Compound & Symmetry & System & Functional & Remark & Result & experiment \\
\hline
CaLa2SnN & P4/mmm & - & TM & - & mean density of states in a window of roughly ±0.2 eV centred on EF 0.452 states/eV per atom & - \\
cubic CaCuAgIn & #216 & - & optB86b-vdW & - & mean density of states in a window of roughly ±0.2 eV centred on EF 0.453 states/eV per atom; mean Fermi speed 7.722 10⁵ m/s & - \\
orthorhombic MoC (molybdenum monocarbide) & #63 & P = 4 GPa & r2SCAN-L & - & cell volume per atom 11.0 Å3/atom & - \\
monoclinic BaCaAg4S4 & #12 & - & MS-B86bl & - & cell volume per atom 22.9 Å3/atom & - \\
monoclinic HgZn2CdSSe3 & #8 & (001) biaxial strain, ε = +1.5% & BEEF-vdW & - & cell volume per atom 26.8 Å3/atom & - \\
orthorhombic Ti6Cd2Cu & #69 & - & DFT-r2SCAN & - & mass per unit volume 6.191 g/cc; average nearest-neighbor distance 2.777 Å; a-axis length 3.976 Å; cell length b 11.95 Å; c-axis lattice parameter 13.00 Å; mean nearest-neighbour (NN) distance of cadmium for a coordination number of 12 2.962 Å & - \\
orthorhombic Al2PAs & #31 & - & DFT-PBEsol & doubtful & mean clamped-ion dielectric constant 8.900; direction-averaged lattice contribution to the thermal conductivity at 300 K 37.46 W/m-K; orientation-averaged phonon thermal conductivity at 300 K for isotopically pure material 37.46 W/m-K; orientationally averaged refractive index in the long-wavelength limit 2.983 & - \\
anatase TiO2 & I41/amd & - & DFT-r2SCAN & - & lowest optical-branch frequency at the BZ center (negative for an imaginary mode) 137.7 cm-1; mean clamped-ion dielectric constant 6.014; orientationally averaged refractive index in the long-wavelength limit 2.452; optical birefringence (extraordinary minus ordinary) -0.090 & electronic permittivity = 6.25 (anatase, at 600 nm), refractive index = 2.55 (anatase, in air), size of the birefringence = 0.073 (anatase, at 589 nm, uniaxial negative) \\
rock-salt ZnO & Fm-3m & +5.4% shear strain between [110] and [001] & DFT-PBEsol & - & calculated energy band gap 0.83 eV & unstrained ZnO (phase not stated): band gap = 3.2 eV (near room temperature) \\
hexagonal Zr2Ag2GaAl & #187 & - & DFT-HSE06 & - & mean density of states in a window of roughly ±0.2 eV centred on EF 0.677 states/eV per atom & - \\
MgCd2Te3 & P-3m1 & - & DFT (LDA) & - & cell volume per atom 25.7 Å3/atom & - \\
tetragonal HgAl2Se4 & #111 & - & DFT-PBEsol & - & lowest optical-branch frequency at the BZ center (negative for an imaginary mode) 47.48 cm-1 & - \\
monoclinic Hf2ZrTeS4Se & #8 & - & HSE06+D3(BJ) & - & ΔHf -1.66 eV atom⁻¹ & - \\
tetragonal ZrSn2Ga & #139 & - & DFT-r2SCAN & - & cell volume per atom 21.6 Å3/atom & - \\
Cs2Y2S3Te & P3m1 & - & MACE-MPA-0 (machine-learned potential) & - & compression modulus 36 GPa & - \\
trigonal SnHfSSe3 & #156 & - & HSE06+D3(BJ) & - & calculated Eg (direct) 2.002 eV & - \\
orthorhombic Ti3Pt2PdCu2Al & #38 & - & DFT-HSE06 & - & ΔHf -0.69 eV atom⁻¹ & - \\
tetragonal Mg2AuRh & #123 & - & DFT-PBEsol & - & mean density of states in a window of roughly ±0.2 eV centred on EF 0.272 states/eV per atom; GH 46.32 GPa; Hill Young's modulus EH 122.4 GPa; elastic stiffness coefficient c11 179.7 GPa; elastic stiffness coefficient c12 60.93 GPa; elastic stiffness coefficient c13 104.4 GPa & - \\
monoclinic As3PS6 & #6 & - & PET-OMat-S+D3(BJ) (machine-learned potential) & doubtful: it relaxed to a cell whose proportions differ from the given one's by over 8% & cell volume per atom 20.4 Å3/atom & - \\
cubic WSi & #198 & - & OFR2 & - & mean density of states in a window of roughly ±0.2 eV centred on EF 0.578 states/eV per atom & - \\
CaRh2GaSi & I4mm & - & DFT-r2SCAN & - & ΔHf -0.93 eV atom⁻¹ & - \\
orthorhombic Ge5Si3 & #38 & - & DFT-PBEsol & - & cell volume per atom 21.6 Å3/atom & - \\
orthorhombic BaAgZn2Ga & #44 & - & DFT (LDA) & - & ΔHf -0.24 eV atom⁻¹ & - \\
rutile tin dioxide & #136 & under +1.2% shear between [001] and [110] & LDA (VWN) & - & calculated energy band gap 1.03 eV & unstrained SnO2 (rutile, P42/mnm): band gap = 3.59 eV \\